Calculated properties

formula, case, theory, remark, energy relative to 0.5 rutile TiO2 + 0.5 rutile GeO2 [meV per formula unit]
"TiO2/GeO2 superlattice (rutile phase, (001) stacking)", "1 and 1 cation planes in turn, stress-free", DFT-PBEsol, not checked against measurements, 9.0
rutile-phase TiO2 with 4 substitutional Ge on the Ti sublattice per 8-formula-unit supercell, "one quasi-random cell, stress-free", DFT-PBEsol, not checked against measurements, 62.2